1. tetragonal intermetallic CuAl2 in #140, Ru_Cu + C_i defect complex, θ structure, 96-site cell, d = 5.74 Å, no host atom neighbouring both, C with 4 Al neighbours: r²SCAN shortest C-Al distance 1.95 Å